Computed values

SnAuLi2(110) surface (#216), d_slab = 4.6 Å | DFT-PBEsol | calculated band gap: 0.00 eV